Calculated properties

The reaction O-H* + Si2H6 → O-SiH2(SiH3)* + H2 (first ligand exchange) on amorphous SiO2 with 4.1 OH per nm² (1.45 nm² cell) was studied in transition-state theory on HSE06-D3(BJ)//r2SCAN+rVV10 with a ωB97M-V cluster correction (remark: r2SCAN+rVV10 missed its lab check on barriers; one patch of a glass that a learned potential made), where its log10 of the rate constant of crossing the barrier in s⁻¹ (from the adsorbed state, 300 °C) equals -4.2 and its log10 of the rate constant of crossing the barrier in s⁻¹ (from the adsorbed state, 400 °C) equals -2.0.
Within DLPNO-CCSD(T)/CBS//B3LYP-D4 plus ωB97M-V/SMD solvation, HCl-induced aluminum–nitrogen bond cleavage in [Al(OH)<sub>3</sub>–NH<sub>2</sub>]⁻(aq) (a molecular model of AlN under basic conditions) (3 further explicit waters, etchant at 1 mol/L, its parts already together, a path on which the metal first binds the new group) (remark: this method missed its lab check; includes the metal's uptake of water; the metal may hold too few waters) is found to have a Gibbs energy of the reactant complex relative to the separated reactants (25 °C) of -114.0 kJ/mol, a Gibbs energy of the first transition state relative to the separated reactants (Al-Cl forms, 25 °C) of -100.1 kJ/mol, a Gibbs energy of the intermediate relative to the separated reactants (with the bond whole and a new group other than water on the metal, 25 °C) of -110.8 kJ/mol, a Gibbs energy of the second transition state relative to the separated reactants (Al-N breaks, 25 °C) of -74.0 kJ/mol and a Gibbs energy of the product complex relative to the separated reactants (25 °C) of -93.2 kJ/mol.
gallium-doped TiO<sub>2</sub> anatase (4 Ga in place of titanium and 2 vacant oxygen sites in 8 formula units) (lowest arrangement found, stress-free) was studied in r2SCAN+rVV10 (remark: this method missed its lab check; the rutile cell is probably only metastable; the anatase cell is probably only metastable; the anatase cell is partly reconstructed; these methods wrongly put other TiO2 phases below rutile), where its energy relative to the rutile phase equals -204.1 meV per formula unit.
HCOOH on the bare tungsten (110) surface (coverage 0.88 per nm², intact) was studied in vdW-DF2 (remark: the same calculation in r2SCAN+rVV10 missed its lab check), where its adsorption energy (negative if bound) equals -1.24 eV.
The Al–S complex (Al<sub>Si</sub>–S<sub>Si</sub>) in Si (charge 0, spin 1/2, about Cs symmetry, nucleus: Si with 3 Si at 2.32 Å, with the most spin) was studied in DD-PBE0 on HSE06 geometries, where its net spin on the atom (in its Voronoi cell) equals 0.316 electrons.
the reaction SiCl3N(C(CH3)(NCH(CH3)2))(CH(CH3)2)* → SiCl2N(C(CH3)(NCH(CH3)2))(CH(CH3)2)* + Cl* on Co/Si-terminated CoSi(100) was studied in RPBE//rev-vdW-DF2 (remark: a lower, chelated state may have been missed; the reactant is unbound in this method, so this means little), where its activation barrier from the adsorbed reactant equals 0.76 eV.
Within PBE0-D3(BJ), the gas-phase reaction GeMe3(nPr) → GeMe3 + nPr is found to have a bond dissociation enthalpy at 298 K of 311.4 kJ/mol and a reaction entropy at 298 K and 1 bar of 190 J/(mol K).
The ligand transfer F* + SiCl2(CH3)2 → Cl* + SiFCl(CH3)2, which hands Cl to a top Sn atom (originally bonded to 6 F) on SnF<sub>4</sub>(001) facet (1.65 nm² cell) was studied in RPBE//r2SCAN+rVV10 (remark: not checked against measurements), where its adsorption energy before reaction (negative if bound) equals 0.27 eV, its reaction energy (from the separated reactants to the separated products) equals -0.62 eV, its reaction energy (from the separated reactants to the adsorbed products, before desorption) equals -0.37 eV and its desorption energy of the gaseous product equals -0.25 eV.
rutile TiO2 with 2 Sc for Ti and 2 interstitial H in 8 formula units (lowest arrangement found, stress-free, space group P1, the ideal rutile cell's axes a ≤ b, single domain at 0 K and fixed strain) was studied in LDA (remark: the same calculation in r2SCAN+rVV10 missed its lab check; undoped rutile TiO2 comes out much too soft), where its lowest principal static permittivity equals 41.7, its middle principal static permittivity equals 44.8 and its highest principal static permittivity equals 53.3.
Within PBEsol, substitutional Zn (Pt site) at the 1/2⟨110⟩ dislocation of 60° character in Pt in Fm-3m (Burgers vector 1/2⟨110⟩, line along ⟨110⟩, glide plane (111), one defect per 8.3 Å of line) is found to have a distance from Zn to its nearest atom (at the core) of 2.65 Å, a Löwdin charge of Zn (at the core) of 1.01 e, a distance of its best site from the core's centre of 4.3 Å and an excess Voronoi volume of its best site in the clean core of -1.1 %.
the reaction RuCp2(g) + 1/3 Si3H8(g) → RuSi(s) + 2 CpH(g) + 1/3 H2(g) was studied in rev-vdW-DF2 (remark: this method missed its lab check, putting depositions too far uphill), where its electronic reaction energy equals -1.41 eV, its reaction free energy with each gas at 1 bar (200 °C) equals -2.08 eV, its reaction free energy with each gas at 1 bar (300 °C) equals -2.23 eV and its reaction free energy with each gas at 1 bar (400 °C) equals -2.38 eV.
Within DD-PBE0, interstitial oxygen in amorphous InGaZnO<sub>4</sub> quenched at 3 K/ps (at a site where it rests at charge 0 as a peroxide ion, with O bonded to Ga at 2.02 Å, In at 2.22 Å, and O bonded to In at 2.16 Å, In at 2.24 Å) (remark: a learned potential made the glass; not checked against measurements, and a related check on crystals missed; a single hole may be bound too weakly; one site in one model) is found to have an effective correlation energy U of -0.49 eV.
the gas-phase dissociation BBr3(OMe2)⁻ (in loosely held pieces) → BBr2(OMe2)⁻ (as loosely held pieces) + Br was studied in ωB97M-V//ωB97X-D3(BJ) (remark: not checked against measurements), where its dissociation energy at 0 K equals 4.90 eV.
Within PBEsol on HSE06 geometries, the H–H complex (H<sub>i</sub>–H<sub>i</sub>) in HfO<sub>2</sub> in Pca2<sub>1</sub> (charge +1, spin 1/2, about C1 symmetry, nucleus: Hf with 7 O at 2.13 to 2.21 Å and 1 H at 2.45 Å, 2.59 Å from the atom with the most spin) (remark: hardly checked against measurements for such a metal; this charge is never the stable one; the electron may be partly the host's own; the orbital term is left out, and may be large; the isotropic part lacks core polarization) is found to have an isotropic ¹⁷⁷Hf hyperfine coupling a of 3.16 MHz and an axial ¹⁷⁷Hf hyperfine coupling b (A∥ = a + 2b) of 9.97 MHz.
Within B2GP-PLYP-D3(BJ)//ωB97X-D3(BJ), the gas-phase dissociative ionization e⁻ + Rh(chd) → Rh + chd⁺ + 2 e⁻ (chd: 1,3-cyclohexadiene) (remark: not checked against measurements; a ground state's spin is unsure; an atom's spin-orbit lowering may be too small) is found to have a thermochemical threshold energy at 0 K of 10.16 eV.
H at an interstitial site in ZnO (charge +1, no free-carrier scattering, 1e20 defects/cm³, 300 K, relaxation-time approximation) was studied in PBEsol (partly with r2SCAN force constants) + T-matrix and Boltzmann transport (remark: the same calculation in r2SCAN missed its lab check on dopants that give free carriers; the defect's scattering is probably a little low; rough, as an atom is too loosely held to be harmonic), where its phonon frequency (below which 50% of the heat is carried) equals 2.3 THz and its phonon mean free path (below which 50% of the heat is carried) equals 57 nm.
Within r2SCAN+rVV10, atomic F adsorbed on bare β-Mo2N(001) (coverage 0.69 per nm²) (remark: the surface is metastable, as it has a lower form; a bond of the surface opens) is found to have a net Bader charge on the adsorbate of -0.69 e, a work function change on adsorption of 0.22 eV and a magnitude of the adsorbate's Hirshfeld spin moment of 0.00 μB.
Within rev-vdW-DF2, the NH<sub>3</sub> adlayer on the Al-terminated Al<sub>3</sub>Ti(110) surface (1.4 nm² cell) (remark: not checked against measurements) is found to have a mean adsorption energy per adsorbate (negative if bound) (0.7 per nm²) of -0.83 eV, a mean adsorption energy per adsorbate (negative if bound) (2.9 per nm²) of -0.69 eV and a mean adsorption energy per adsorbate (negative if bound) (4.3 per nm²) of -0.62 eV.
A vacancy of Ga in β-Ga2O3 in C2/m (charge -2, spin 1/2, on the Ga site with 4 O at a mean 1.84 Å, about Cs symmetry, nucleus: Ga with 4 O at 1.83 to 1.87 Å, 4.29 Å from the atom with the most spin) was studied in r2SCAN on HSE06 geometries (remark: the state is in doubt), where its quadrupole coupling eQVzz/h of ⁶⁹Ga equals 15.0 MHz and its net spin on the atom (in its Voronoi cell) equals 0.000 electrons.
the gas-phase dissociation TiCl2(OtBu) → TiCl2 + OtBu was studied in r2SCAN-D4//ωB97X-D3(BJ) (remark: not checked against measurements), where its bond dissociation energy at 0 K equals 4.74 eV.
Within RPBE//r2SCAN+rVV10, the etch step (*Ge)SiF3 + F(g) → *Ge• + SiF4(g) (F• breaking the last Si-Ge back bond, from the Si side; once the site has reacted with 2 F2) on F-terminated Si<sub>0.5</sub>Ge<sub>0.5</sub>(100)-(2×1) surface with one F per dimer atom (at a site where one Si atom starts bonded to F at 1.56, F at 1.59, F at 1.59, Ge at 2.36 Å, 1.22 nm² cell) (remark: not checked against measurements; one random arrangement of the alloy) is found to have a reaction energy (from the separated reactants to the separated products) of -5.10 eV.
The initial uptake of MoCl5 after the inhibitor pyrrole (100 Pa; a full layer wherever it stays) on bare Mo(110) versus amorphous SiO2 with 4.1 OH per nm² (precursor at 10 Pa) was studied in transition-state theory on rev-vdW-DF2//r2SCAN+rVV10 (no better than guessing on published processes) (remark: this method missed its lab check on sticking probabilities; first steps on ideal surfaces, not a film's selectivity; one patch of a glass that a learned potential made; the limits are for a further step that takes 1 s or no time; the slab has a lower form; this approach missed its lab check on selectivity; uptake on Mo(110) is rough; uptake on SiO2 is rough), where its lower limit of log10 of the uptake rate on Mo(110) over that on SiO2 (250 °C) equals -0.7, its lower limit of log10 of the uptake rate on Mo(110) over that on SiO2 (400 °C) equals -3.2, its lower limit of log10 of the uptake rate on Mo(110) over that on SiO2 (550 °C) equals -5.1, its upper limit of log10 of the uptake rate on Mo(110) over that on SiO2 (250 °C) equals 2.0, its upper limit of log10 of the uptake rate on Mo(110) over that on SiO2 (400 °C) equals -0.4 and its upper limit of log10 of the uptake rate on Mo(110) over that on SiO2 (550 °C) equals -0.4.
The reaction Ga(CH3)3(g) + H* → Ga(CH3)2* + CH4(g) (exchange with a surface group; the molecule's C atom bonds to the surface group's H atom, and the rest of the molecule stays on the surface) at a surface Ga atom on H-covered GaN(0001) (H on three top atoms in four, 1.05 nm² cell) was studied in r2SCAN+rVV10 (remark: not checked against measurements; other bonds change too; the product isn't quite the equation's), where its reaction energy (from the separated reactants to the separated products) equals 0.22 eV, its reaction energy (from the separated reactants to the adsorbed products, before desorption) equals 0.09 eV and its desorption energy of the gaseous product equals 0.14 eV.
Within r2SCAN+rVV10, the reaction O-H* + PH2(tBu) → O-PH2* + isobutane (PH2(tBu) = (tert-butyl)phosphine) on non-crystalline Al<sub>2</sub>O<sub>3</sub> with 7.2 surface OH groups per square nanometer (1.11 nm² cell) (remark: this method missed its lab check on barriers; one patch of a glass that a learned potential made; other bonds change too; the slab has a lower form) is found to have an activation barrier (from the adsorbed state) of 2.91 eV and a transition-state energy (relative to the separated reactants) of 1.97 eV.